Computed values

SrSc2TiO6 (P-3m1); r²SCAN; average volume per atom: 13.1 Å³/atom
tetragonal intermetallic BaPt2Al2 (No. 139); GGA-PBEsol; average volume per atom: 20.7 Å³/atom
monoclinic CdSbCl (No. 11); r2SCAN+D3(BJ) (remark: doubtful: it relaxed to a cell whose proportions differ from the given one's by over 8%); average volume per atom: 29.2 Å³/atom
orthorhombic intermetallic Ta2RuCu (No. 65); r2SCAN+D3(BJ); average volume per atom: 15.1 Å³/atom
triclinic BiSb3P4S4 (No. 1); MACE-MPA-0+D3(BJ) (machine-learned potential); average volume per atom: 24.2 Å³/atom
In4N2PSb (P3m1), -1% biaxial strain in the (0001) plane; r2SCAN+D3(BJ)-ATM; average volume per atom: 21.6 Å³/atom
tetragonal intermetallic Ti5MoCo4 (No. 123), biaxially strained by +1.5% in the (110) plane; HSE; average volume per atom: 13.6 Å³/atom
LiYNiSi (F-43m); MACE-MPA-0 (machine-learned potential); average volume per atom: 15.3 Å³/atom